With PBEsol, we obtain for VCr2Mn (F-43m) a density of electronic states g(E) within roughly 0.2 eV on either side of the Fermi level of 0.617 states/eV per atom, a mean Fermi speed of 2.660 10⁵ m/s, a Hill shear modulus of 127.1 GPa, a Young's modulus (Voigt–Reuss–Hill average) of 329.4 GPa, an elastic stiffness constant C11 of 523.5 GPa and an elastic stiffness constant C12 of 140.8 GPa.

With vdW-DF2, we obtain for a (110)-oriented VTaNbC3 surface (I4mm) (thickness t = 6.5 Å) a density of electronic states g(E) within roughly 0.2 eV on either side of the Fermi level of 0.551 states/eV per atom.

With PBEsol, we obtain for a (10-10)-oriented V2Mo3Cr4 surface (P-3m1) (thickness t = 10.9 Å) a density of electronic states g(E) within roughly 0.2 eV on either side of the Fermi level of 0.777 states/eV per atom.

Calculations on NbW2Si6 (I4/mmm) with TM yield a density of electronic states g(E) within roughly 0.2 eV on either side of the Fermi level of 0.215 states/eV per atom.

With r2SCAN+SOC, we obtain for a (110)-oriented Ir4PtAl5 surface (P4/mmm) (thickness t = 8.3 Å) a density of electronic states g(E) within roughly 0.2 eV on either side of the Fermi level of 0.464 states/eV per atom.

Calculations on a (10-11)-oriented HgBi2 surface (P-3m1) (thickness t = 9.4 Å) with r2SCAN+D4 yield a density of electronic states g(E) within roughly 0.2 eV on either side of the Fermi level of 0.204 states/eV per atom.

Calculations on a (110)-oriented MgZr3Ti2 surface (P4/mmm) (thickness t = 8.5 Å) with r2SCAN+SOC yield a density of electronic states g(E) within roughly 0.2 eV on either side of the Fermi level of 1.399 states/eV per atom.

With MGGAC, we obtain for a (010)-oriented VHf3NbC5 surface (Imm2) (thickness t = 9.0 Å) a density of electronic states g(E) within roughly 0.2 eV on either side of the Fermi level of 0.195 states/eV per atom.

With HSEsol, we obtain for a (11-20)-oriented Mo2CoNi2Si4 surface (P-3m1) (thickness t = 7.5 Å) a density of electronic states g(E) within roughly 0.2 eV on either side of the Fermi level of 0.535 states/eV per atom.

Calculations on Ni8N (Fm-3m) with HSE06 (remark: doubtful: the cells may be in different spin or electronic states, so their differences needn't come from the stated change) yield a density of electronic states g(E) within roughly 0.2 eV on either side of the Fermi level of 0.326 states/eV per atom and a spin polarisation in the vicinity of the Fermi level of -69.08 %.

Calculations on the (100) surface of La3Si2C2 (I4/mmm) (3.8 Å film) with r2SCAN+SOC yield a density of electronic states g(E) within roughly 0.2 eV on either side of the Fermi level of 0.764 states/eV per atom.

Calculations on a (0001)-oriented Pt2AuSn4 surface (R-3m) (thickness t = 9.2 Å) with r2SCAN+rVV10+SOC yield a density of electronic states g(E) within roughly 0.2 eV on either side of the Fermi level of 0.593 states/eV per atom.

With HISS, we obtain for a (100)-oriented Rh3GeBi2 surface (Cmc21) (thickness t = 17.4 Å) a density of electronic states g(E) within roughly 0.2 eV on either side of the Fermi level of 0.437 states/eV per atom.

Calculations on a (110)-oriented LaAuCuGa2 surface (P4/nmm) (thickness t = 6.5 Å) with optB88-vdW yield a density of electronic states g(E) within roughly 0.2 eV on either side of the Fermi level of 0.871 states/eV per atom.

With r²SCAN, we obtain for the (110) surface of MgHfNiZn (F-43m) (6.7 Å film) a density of electronic states g(E) within roughly 0.2 eV on either side of the Fermi level of 0.722 states/eV per atom.

With r2SCAN+SOC, we obtain for the (110) surface of Ru4CuAl5 (P4/m) (9.3 Å film) a density of electronic states g(E) within roughly 0.2 eV on either side of the Fermi level of 0.588 states/eV per atom.

Calculations on Fe3Ni (R-3m) with LDA yield a density of electronic states g(E) within roughly 0.2 eV on either side of the Fermi level of 1.143 states/eV per atom, a mean Fermi speed of 2.753 10⁵ m/s, a spin polarisation in the vicinity of the Fermi level of -40.19 % and a maximum atom-resolved spin moment of 2.423 μ_B.

Calculations on PdAuIn2 (P-3m1) with r²SCAN yield a density of electronic states g(E) within roughly 0.2 eV on either side of the Fermi level of 0.403 states/eV per atom and a mean Fermi speed of 9.524 10⁵ m/s.

With WC, we obtain for a (100)-oriented SrPd2Bi surface (Pna21) (thickness t = 11.6 Å) a density of electronic states g(E) within roughly 0.2 eV on either side of the Fermi level of 0.314 states/eV per atom.

Calculations on a (110)-oriented Fe4Co3PtNi2 surface (P4mm) (thickness t = 8.0 Å) with r²SCAN yield a density of electronic states g(E) within roughly 0.2 eV on either side of the Fermi level of 0.596 states/eV per atom, a spin polarisation in the vicinity of the Fermi level of -54.43 % and a maximum atom-resolved spin moment of 3.220 μ_B.

With r²SCAN, we obtain for a (100)-oriented FePt3Ga surface (C2/c) (thickness t = 4.4 Å) a density of electronic states g(E) within roughly 0.2 eV on either side of the Fermi level of 0.491 states/eV per atom, a spin polarisation in the vicinity of the Fermi level of -26.05 % and a maximum atom-resolved spin moment of 3.555 μ_B.

Calculations on the (001) surface of CaNbO3 (Pnma) (10.9 Å film) with r²SCAN yield a density of electronic states g(E) within roughly 0.2 eV on either side of the Fermi level of 0.350 states/eV per atom.

With PBEsol, we obtain for a (110)-oriented Co2Pd2Ni surface (I4mm) (thickness t = 7.4 Å) a density of electronic states g(E) within roughly 0.2 eV on either side of the Fermi level of 1.229 states/eV per atom, a spin polarisation in the vicinity of the Fermi level of -62.61 % and a maximum atom-resolved spin moment of 1.976 μ_B.

With PBEsol, we obtain for the (100) surface of Ag4Cu (P4/nmm) (4.3 Å film) a density of electronic states g(E) within roughly 0.2 eV on either side of the Fermi level of 0.321 states/eV per atom.

With r2SCAN+D3(BJ)-ATM, we obtain for AgCu4 (C2/m) a density of electronic states g(E) within roughly 0.2 eV on either side of the Fermi level of 0.279 states/eV per atom.

Calculations on the (100) surface of MnNiCu2 (I4/mmm) (7.0 Å film) with HSE12s yield a density of electronic states g(E) within roughly 0.2 eV on either side of the Fermi level of 0.321 states/eV per atom, a spin polarisation in the vicinity of the Fermi level of -13.18 % and a maximum atom-resolved spin moment of 4.410 μ_B.

Calculations on a (11-20)-oriented CoNiCuAl2 surface (P3m1) (thickness t = 5.9 Å) with r²SCAN yield a density of electronic states g(E) within roughly 0.2 eV on either side of the Fermi level of 0.699 states/eV per atom.

With LDA, we obtain for Pb2CdSSe2 (I4mm) a density of electronic states g(E) within roughly 0.2 eV on either side of the Fermi level of 0.087 states/eV per atom.

With HSE06, we obtain for a (100)-oriented SrPdZnGe2 surface (I-4m2) (thickness t = 6.4 Å) (remark: doubtful) a density of electronic states g(E) within roughly 0.2 eV on either side of the Fermi level of 0.337 states/eV per atom.

Calculations on a (100)-oriented AgPS surface (Pnma) (thickness t = 5.9 Å) with PBEsol yield a density of electronic states g(E) within roughly 0.2 eV on either side of the Fermi level of 0.109 states/eV per atom.

Calculations on a film, in (100) orientation, of WAgCu (t ≈ 11 Å, outermost Ag atoms replaced with Ru) with BEEF-vdW yield a density of electronic states g(E) within roughly 0.2 eV on either side of the Fermi level of 0.680 states/eV per atom.

Calculations on the (11-20) surface of NiSnSb2 (P3m1) (6.1 Å film) with BLYP yield a density of electronic states g(E) within roughly 0.2 eV on either side of the Fermi level of 0.921 states/eV per atom.